Computed values

amorphous SnO2, one He atom, at one cell's lowest site, centred 2.41 Å from the nearest atom of the undisturbed glass, closest contact He to O 2.47 Å
functional: r2SCAN+rVV10
remark: not checked against measurements; a learned potential made the glass
energy of solution from the gas phase (negative if energetically favourable): 0.11 eV
ZPE correction to E<sub>sol</sub>: 0.05 eV

wurtzite aluminium nitride (P6<sub>3</sub>mc), yttrium incorporated on the aluminum sublattice next to scandium incorporated on the aluminum sublattice (YAl–ScAl), charge -1, spin 1/2, about C1 symmetry, nucleus: Al with 4 N at 1.87 to 1.90 Å, 5.31 Å from the atom with the most spin
functional: HSE06
remark: the isotropic part lacks core polarization
a<sub>iso</sub>(²⁷Al): 24.2 MHz
b(²⁷Al) = (A<sub>∥</sub> − A<sub>iso</sub>)/2: 1.09 MHz

wurtzite GaN alloyed with Ca and Nb at 25% and 12.5% of the cation sites, respectively, stress-free, single Ga<sub>30</sub>Ca<sub>12</sub>Nb<sub>6</sub>N<sub>48</sub> special quasirandom structure, collective polarization reversal through the hexagonal-BN-like intermediate
functional: r2SCAN+rVV10
remark: this method missed its lab check; real films switch at far lower fields
intrinsic coercive field from the maximum slope of the switching path, forward: 21.2 MV/cm
intrinsic coercive field from max. dE/dP along the path, backward switching: 21.6 MV/cm

amorphous GaZnO_x (Ga/Zn = 1/2), Zn atom (neighbours O at 1.92, 1.92 and 2.05 Å; H at 1.63 Å; nearest metal Zn at 2.60 Å; 1.63 Å from the defect) at an O vacancy with one H 3.9 Å away (charge -1; as H on metal; the missing O was bonded to 4 Zn; the metals nearest to the vacant site are Zn at 1.6 Å, Zn at 1.8 Å, Zn at 1.9 Å, Zn at 2.1 Å and Zn at 2.9 Å)
functional: r²SCAN
remark: such values missed their lab check; a learned potential made the glass; it may ionize in a larger cell; metals trap two of the electrons, and in HSE06 such forms are almost never as stable as charge +1
QCC C_Q for Zn-67: 31.9 MHz
η (EFG): 0.39

amorphous InGaZnO<sub>4</sub> surface carrying 6.9 × 10¹⁴ OH/cm², band of the skeletal bend at C bonded to three C and N (mixed with the skeletal bend at SiH2 bonded to N and O; the 3rd highest in wavenumber of 3 such; one mode per cell) at the reacting site before the step O-SiH2(NHtBu)* + H2O → O-SiH2(OH)* + tBuNH2 (earlier: SiH2(NHtBu)2 binds at O-H and loses NHtBu as tBuNH2), lateral cell size 1.2 nm²
functional: PBEsol
remark: not checked against measurements; one small patch, and a learned potential made the glass
IR intensity per cell from the dynamic dipole normal to the surface: 0.2 km/mol

adsorbate-free c(4×4)β AlAs(001), neutral In atom on Al's site, 1.28 nm² slab cell
functional: HSE06-D3(BJ)//r2SCAN+rVV10
remark: r2SCAN+rVV10 missed its lab check
subsurface segregation energy from the ninth to the third atomic plane (negative if favourable): -0.22 eV
segregation energy from the ninth to the fifth atomic layer (negative if favorable): -0.04 eV
segregation energy, atomic layer 9 → atomic layer 7 (negative values favor segregation): -0.05 eV

reaction Al(CH3)2Cl* → Al(CH3)Cl* + CH3* on Al-terminated γ-TiAl(110) precovered with 8.8 Cl per nm², simulation cell of 1.37 nm² in the surface plane
functional: harmonic transition-state theory on optB88-vdW//rev-vdW-DF2
remark: the same calculation in rev-vdW-DF2 missed its lab check on clean surfaces' barriers; the surface itself rearranges; the layer rearranges into a lower form than its reference; an adsorbed state may be short-lived; the layer has a lower arrangement that the search missed; the barrier may be far too high, as the path may not begin at the reactant's lowest pose; the saddle has no imaginary mode on a rigid slab; counts from the reactant's rearranged layer; the top may be too high, as its layer is in a higher form than the reactant's; the search may have missed a lower arrangement of the layer; may include a further rebuilding of the surface; the layer is metastable; the saddle is mainly another motion than the bond's breaking; may be too fast, as any rise to the separated fragments isn't counted
log10 k<sub>f</sub>(200 °C) in s⁻¹: -13.2
log10 k<sub>f</sub>(300 °C) in s⁻¹: -9.2
log10 k<sub>f</sub>(400 °C) in s⁻¹: -6.4

surface reaction SiH<sub>4</sub>* → SiH<sub>3</sub>* + H* on CsCl-type RuSi (110), Ru/Si-terminated, carrying 13.4 O per nm² beforehand, simulation cell of 0.97 nm² in the surface plane
functional: harmonic transition-state theory on RPBE//rev-vdW-DF2
remark: the layer has a lower arrangement that the search missed; the surface itself rearranges; counts from the reactant's rearranged layer; the top may be too high, as its layer is in a higher form than the reactant's; may include a further rebuilding of the surface; DFT didn't follow the whole path; an earlier saddle may be higher
log10(s<sub>r</sub>) at 300 °C, with s<sub>r</sub> the reactive sticking coefficient without blocking by the layer: -13.6

α-germanium, lithium interstitial defect next to a tin substitutional (Li<sub>i</sub>–Sn<sub>Ge</sub>), at the measured lattice, charge +1, C2v symmetry, local vibrational mode: the 3rd highest of 3
functional: r²SCAN
fractional contribution of the defect's lithium atom to the kinetic energy of the mode: 0.77
greater of the fractional contributions to the mode kinetic energy from the 2 Ge neighbours 2.56 Å away from the Li of the defect: 0.08
squared amplitude of the normalised mass-weighted eigenvector on a Ge atom 2.56 Å from the defect Li, smaller of 2 such values: 0.07
angle of the mode eigenvector to a ⟨110⟩ axis at the defect's lithium atom: 4 °

interphase-boundary diffusion of Mo along coincidence-matched Rh(111)/O-terminated α-quartz SiO<sub>2</sub>(0001), commensurate 13:4 interface supercell, rotated 13.9°, SiO<sub>2</sub> strained -1.5%/-1.5%
functional: r²SCAN
remark: this method missed its lab check; an idealized interface; metastable, as the host can rebuild around the defect; not relaxed in its magnetic state
ΔE for moving the solute from its most stable bulk Rh site to the segregation site (negative = downhill): -1.08 eV

wurtzite ZnO (P63mc), Cu on Zn's site next to interstitial Li, charge 0, atom: Zn with 4 O at 1.93 to 2.06 Å and 1 Cu at 2.42 Å, 2.4 Å from the defect
functional: r2SCAN ΔSCF
remark: such values missed their lab check, which had only other elements
change in zinc 2p binding energy from its perfect-crystal value: 0.18 eV
initial-state term of ΔE<sub>B</sub>(Zn 2p) (defective minus perfect crystal): 0.35 eV
screening contribution to the Zn 2p binding-energy shift with respect to the pristine crystal: -0.17 eV

beta-gallium sesquioxide, lithium incorporated on the gallium sublattice next to iron incorporated on the gallium sublattice (LiGa–FeGa), charge -2, spin 5/2, on the Ga site with 6 O at a mean 2.00 Å and the Ga site with 6 O at a mean 2.00 Å, about C1 symmetry, nucleus: Li with 6 O at 1.98 to 2.28 Å, part of the defect, 2.96 Å from the atom with the most spin
functional: PBEsol on HSE06 geometries
a<sub>iso</sub>(⁷Li): 0.54 MHz
lithium-7 axial hyperfine parameter (A∥ − a<sub>iso</sub>)/2: 1.06 MHz
⁷Li quadrupolar coupling constant C<sub>Q</sub>: 0.07 MHz
Voronoi spin population of the atom: 0.004 electrons

amorphous HfO2 with 6.7 OH per nm², then modified (added HCl: 5.0 per nm²), recoil ejection of HfCl2 from the surface, single trajectory, 7.127 eV kick to the whole HfCl<sub>2</sub> group along the outward normal (4 Hf-O and 1 Hf-Cl surface bonds, Hf 1.85 Å below the topmost atom), 1.19 nm² surface cell at 0 K
functional: r2SCAN molecular dynamics
remark: may be off, as the trajectory didn't conserve energy well; a learned potential made the glass
net potential-energy increase ΔE<sub>p</sub> after 391.3 fs: 5.07 eV
net potential-energy increase ΔE<sub>p</sub> after 488.8 fs: 5.40 eV
net potential-energy increase ΔE<sub>p</sub> after 581.8 fs: 5.60 eV

silicon vacancy close to the interface between an Al<sub>2</sub>O<sub>3</sub> overlayer and 4H-SiC(0001), interface 1 between Al<sub>2</sub>O<sub>3</sub> and the Si face, (0001), of 4H-SiC, site 0.8 Å into the 4H-SiC, bonded to 3 C and 1 O
functional: HSE06
remark: one site in one model
spin-only total magnetic moment of the supercell, charge state -2: 2 μ_B
shortest interatomic distance across the vacant site, O-C, for charge state q = -2: 3.22 angstrom
Hirshfeld spin population of the most spin-polarized atom, C, charge state -2: 0.54 μ_B

titanium(III) nitride (TiN) (Fm-3m), (7 11 9) surface plane, bulk-terminated steps on N-terminated (111) terraces, second most stable edge termination in PBEsol at chemical potentials midway between the elemental limits, lowest-coordinated atom N (CN = 2), stoichiometric
functional: r2SCAN+rVV10 on rescaled PBEsol geometries
remark: not checked against measurements
electron work function: 6.75 eV

short-circuited Au(001)/PbZr<sub>0.5</sub>Ti<sub>0.5</sub>O<sub>3</sub>(001)/Au(001) capacitor with a tetragonal P4mm film, 17 cation planes thick, ending in PbO, ordered alloy, fcc Au strained to fit the film, abrupt single-domain model, at the interface that the polarization points toward
functional: r2SCAN+rVV10
remark: not checked against measurements
surface density of contacts between the film's Pb and the electrode's Au: 6.3 per nm²
min. contact length (film Pb to electrode Au): 2.72 angstrom
mean interfacial bond length between film Pb and electrode Au: 2.72 angstrom